near-interface V_O, monoclinic ZrO2(001) on amorphous SiO2, d = 3.5 Å from interface 2 into a-SiO2, local coordination 2 × Si
functional: r2SCAN
remark: one site in one model; a metastable level in HSE06; a nearby site is lower; a lower state of another sort isn't counted; includes a wider rearrangement of the stack; the same calculation in HSE06 missed its lab check
trap energy above the monoclinic ZrO2 valence band, +2/+1 transition: 2.34 eV

gas-phase protolysis Ru(C2H5)Cp(CO)2 + CH3CH2OH → Ru(CH3CH2O)Cp(CO)2 + C2H6
functional: PW6B95-D3(BJ)//ωB97X-D3(BJ)
remark: the same calculation in ωB97M-V missed its lab check on transition metals' reaction enthalpies
molar reaction enthalpy ΔrH at T = 298 K: 4.7 kJ mol⁻¹

amorphous Si3N4 surface bearing 4.3 fluorine atoms and 4.3 NH groups per square nanometer, etch step (*N)2SiF2 + ClF3(g) → (*N)SiF3 + *N(ClF2) (ClF3 breaking the Si-N back bond; once the site has reacted with 1 HF), 1.16 nm² slab cell, reaction at the Si with starting bonds of 1.58 and 1.58 Å to F and 1.72 and 1.74 Å to N, of which the 1.72 Å one is cleaved
functional: r2SCAN+rVV10
remark: its edge-sharing tetrahedra may be unusually reactive; one patch of a glass that a learned potential made; one site of one small amorphous model; the surface is metastable, as it has a lower form
theoretical post-reaction thin-slab bandgap (products adsorbed, surface states included): 3.22 eV

monoclinic ZrO2 in P21/c, F on O's site next to Ti on Zr's site, charge -1, spin 1, on the O site with 3 Zr at a mean 2.09 Å, about C1 symmetry, nucleus: O with 2 Zr at 1.99 to 2.07 Å and 1 Ti at 2.14 Å, 2.14 Å from the atom with the most spin
functional: HSE06
principal component of A(¹⁷O) with the smallest absolute value: 2.93 MHz
principal component of A(¹⁷O) with the second-largest magnitude: 3.64 MHz
¹⁷O A-tensor eigenvalue of largest magnitude: 4.41 MHz
A_iso^core(¹⁷O): -0.07 MHz

gas-phase dissociative ionization e⁻ + Si(OMe)3(acac) → Si(OMe)3⁺ + acac + 2 e⁻, acac: acetylacetonato
functional: B2GP-PLYP-D3(BJ)//ωB97X-D3(BJ)
remark: not checked against measurements
thermodynamic threshold energy at 0 K: 10.42 eV

gaseous Zn(SH)2, name: bis(sulfanyl)zinc
functional: binary-encounter-Bethe (BEB) theory on G0W0 levels//ωB97X-D3(BJ)
remark: not checked against measurements
energy of the electron-impact ionisation cross-section maximum: 66 eV

calcium at the coincidence-lattice interface between the (111) face of Cu and the (0001) face of Ru, one solute per 0.72 nm² of interface, lattice-matched at 13:12 surface cells with a 16.1° twist, mismatch strain of -2.7% and -2.7% taken up by Ru
functional: PBEsol
remark: the same calculation in r2SCAN missed its lab check; an idealized interface, with no sites tried inside the Ru; the conductor would break within itself first
solute-induced change in the work of separation per solute atom in the Rice-Wang model, solute on the Ru side after fracture (negative = embrittling): -2.44 eV

H interstitial adjacent to the As-terminated GaAs(001)/Al2O3 interface, 7.3 Å into the GaAs from interface 2, the lower As-terminated (001) face of GaAs against Al2O3, bonded to 1 As + 1 Ga at charge +1, bonded to 1 Ga at charge -1
functional: HSE06
remark: one site in one model; its depth differs with its charge
net spin polarization N↑ − N↓ in charge state -1: 0.00 μB
shortest bond length of the H atom, to Ga, charge state -1: 1.670 Å
Q(H) from IAO analysis, charge state -1: -0.19 e

rock salt GaN with Mg on 4.17% of the cation sites and Ge on 4.17% of the cation sites, stress-free, one quasi-random Ga44Mg2Ge2N48 cell
functional: r2SCAN+rVV10
V per cation: 18.69 Å^3

amorphous oxide with a metal composition of In:Ga:Zn = 3:1:1, O atom (neighbours Ga at 1.90 Å (which has 4 O), In at 2.15 Å (5 O), In at 2.32 Å (6 O), In at 2.32 Å (6 O); 2.04 Å from the defect) at an O vacancy (charge +2; the missing O was bonded to 2 In and 1 Ga; nearest metals Ga at 1.8 Å, In at 2.0 Å, In at 2.5 Å, In at 3.4 Å and Zn at 3.5 Å)
functional: HSE06 on r2SCAN geometries
remark: such values missed their lab check; a learned potential made the glass; includes a lasting rearrangement of the glass
NQCC C_Q for ¹⁷O: -2.69 MHz
EFG tensor asymmetry: 0.35

(-111) face of monoclinic-phase HfO2 hydroxylated to 2.3 terminal and 2.3 bridging OH nm⁻² with 2.3 coadsorbed H2O nm⁻², C atom (in C2H5Zn; bonded to 3 H and C) of the adsorbed product of the step O-H* + ZnEt2 → O-ZnEt* + C2H6, 0.76 nm⁻² coverage
functional: PBEsol ΔSCF on r2SCAN+rVV10 geometries
remark: not checked against measurements; the product may have lower forms
C 1s CLS referenced to C bonded to 3 H and C in the free ZnEt2 molecule: -0.97 eV

thermal ALD of W on W(110) using WOF4 and H2O, doses: 10 Pa for 2 s then 100 Pa for 10 s, with 5 s purges
functional: a mean-field microkinetic model on optB88-vdW//rev-vdW-DF2 (worse than guessing on published processes)
remark: this model missed its lab check; saturation is unsure, as dense layers rebuild the surface; no growth of W, with solid W17O47 favoured; that may be false, as this functional puts deposition too far uphill
net GPC (W, 100 °C): 0.00 atoms/nm²
net GPC (W, 300 °C): 0.00 atoms/nm²
net GPC (W, 400 °C): 0.00 atoms/nm²

tetragonal Mo2N in I41/amd, No. 141, magnesium diffusing interstitially
functional: r2SCAN
Bader atomic charge of magnesium in the transition-state configuration: 1.53 e
μ(Mg) at the transition state: 0 μB
saddle-point relaxation volume: 17.4 Å^3
shortest Mg–N separation in the transition-state geometry: 2.10 Å
shortest Mg–Mo separation in the transition-state geometry: 2.27 Å

defective monolayer MoS2 (one top-layer V_S per 16 top S sites), etch step COF2(g) → COF (near the surface, with no covalent bond to it) + F (on 3 Mo) (COF2 breaking its C-F bond), 1.40 nm² surface cell
functional: transition-state theory on rev-vdW-DF2//r2SCAN+rVV10
remark: not checked against measurements
log10 of the forward rate per vacant site (s⁻¹) from the gas at a reactant partial pressure of 1 Torr and 25 °C: -17.0
log10 of the forward rate per vacant site (s⁻¹) from the gas at a reactant partial pressure of 1 Torr and 250 °C: -8.4
log10 of the forward rate per vacant site (s⁻¹) from the gas at a reactant partial pressure of 1 Torr and 600 °C: -3.6
log10(k/s⁻¹) for barrier crossing from the adsorbed state at 25 °C: -9.9
log10(k/s⁻¹) for barrier crossing from the adsorbed state at 250 °C: -0.2

amorphous In-Zn oxide (In:Zn = 1:2), O atom (bonded to 2 In and 2 Zn; 3.08 Å from the defect) at interstitial H (charge -1; as H on metal; nearest metals Zn at 1.6 Å, Zn at 1.7 Å, In at 2.8 Å, Zn at 2.8 Å and Zn at 3.3 Å)
functional: r2SCAN
remark: not checked against measurements; a learned potential made the glass; usually not the lowest form at this charge; without the cell's charged background, about 0.2 eV higher per unit of positive charge; with the core hole its sign may differ
initial-state O 1s core-level binding energy shift relative to the O average in the defect-free film: -0.51 eV
defect-induced initial-state shift in the O 1s binding energy of the same atom: -0.04 eV

N-covered Rh(100) at a coverage of 7.0 N atoms/nm², starting from the clean surface, reaction N(g) → N(surface), 1.15 nm² surface cell
functional: RPBE//r2SCAN+rVV10
remark: r2SCAN+rVV10 missed its lab check; r2SCAN+rVV10's magnetism here may be an artefact
coverage-averaged reaction energy, 0 → this coverage: -5.13 eV

4H-SiC, palladium incorporated on the silicon sublattice (PdSi), 4H polytype, charge +1, spin 1/2, on the hexagonal site of Si, about C3v symmetry, nucleus: C with 4 Si at 1.88 to 1.89 Å, 2.95 Å from the atom with the most spin, mean of 3 alike
functional: PBEsol on HSE06 geometries
¹³C isotropic hyperfine parameter a_iso: 7.97 MHz
dipolar ¹³C hyperfine coupling constant T (A∥ = a_iso + 2T): 2.60 MHz
Voronoi spin population of the atom: 0.024 electrons

H in place of one Ru atom 0.2 Å below the Ru/Si-terminated CsCl-type RuSi(110) surface, H sits at the side of the vacancy, whose formation is included
functional: RPBE on rescaled rev-vdW-DF2 geometries
remark: the same calculation in rev-vdW-DF2 missed its lab check on pure metals
substitution energy of H for Ru, H from gaseous ½ H2, Ru returned to solid Ru: 1.34 eV
energy change on moving the impurity to this site from an equivalent site 4.2 Å below the surface: -1.51 eV

CH4 adsorbed on bare Ni(100), coverage 1.04 per nm², intact
functional: r2SCAN+rVV10
deformation energy of the surface: 0.06 eV
adsorbate deformation energy: 0.03 eV
adsorbate-slab interaction energy, excluding deformation energies: -0.28 eV
dispersion component of the adsorption energy from the nonlocal correlation functional: -0.15 eV
ΔE_ZPE on adsorption: 0.00 eV
maximum adsorbate vibrational wavenumber (harmonic approximation): 3158 1/cm

Si3H8 adsorbed on Si-terminated tetragonal MoSi2(112) precovered with 4.0 N(CH3)2 per nm², surface cell area 1.24 nm²
functional: rev-vdW-DF2
remark: this method missed its lab check on clean surfaces
energy of adsorption (negative = exothermic): -0.44 eV
adsorption energy difference from the bare surface (positive if weaker): 0.10 eV

the aqueous cleavage of the Si-N bond of Si(SiH3)3-NHSiH3 (a cluster model of silicon-rich nitride) by HF2⁻, 3 further explicit waters, etchant at 1 mol/L, associative path
functional: PBE0-D3(BJ)/SMD//B3LYP-D4
remark: this method missed its lab check
ΔGRC relative to isolated reactants (T = 25 °C): 27.5 kJ mol⁻¹
G(TS1) − G(separated reactants) for Si–F bond formation with H transfer at 25 °C: 55.1 kJ mol⁻¹
ΔG(INT) vs. separated reactants (adduct, 25 °C): 14.3 kJ mol⁻¹
product-complex free energy at 25 °C, referenced to the free reactants: 2.9 kJ mol⁻¹

NbB2 in P6/mmm, Cr migration by the vacancy mechanism, on Nb's site, paired with a vacancy of Nb
functional: r2SCAN
remark: this method missed its lab check; the ideal crystal is unstable in this method
activation energy of diffusion at a fixed vacancy concentration: 5.42 eV

amorphous oxide with a metal composition of In:Ga:Zn = 1:4:1, In atom (with a share of the trapped electrons; neighbours O at 2.19, 2.22, 2.23, 2.37 and 2.49 Å; nearest metal Zn at 2.61 Å; 3.01 Å from the defect) at interstitial H (charge -1; as a hydroxyl; nearest metals Ga at 2.2 Å, Ga at 2.7 Å, Ga at 2.7 Å, Ga at 2.8 Å and In at 3.0 Å)
functional: HSE06 ΔSCF on r2SCAN geometries
remark: not checked against measurements; a learned potential made the glass; metals trap two of the electrons, and in HSE06 such forms are almost never as stable as charge +1; includes a lasting rearrangement of the glass; without the cell's charged background, about 0.2 eV higher per unit of positive charge
indium 3d core-level binding energy minus its mean value in the film without defects: -0.93 eV

Mn-doped InAs (F-43m, 5.6×10²⁰ cm⁻³, 3.12% of In sites substituted), without spin-orbit coupling, r2SCAN+rVV10 cell size and shape kept as before doping, periodically spaced neutral dopants
functional: LAK on r2SCAN geometries
remark: not checked against measurements
doping-induced energy shift of the lowest VBM sublevel, majority spin: -0.499 eV
spectral weight w of the lowest-lying sublevel of the majority-spin valence-band edge: 12 %
energy of the second-lowest majority-spin VBM-derived level relative to the undoped VBM: 0.188 eV
spectral weight of the next-to-lowest majority-spin level formed by the splitting of the top of the valence band: 87 %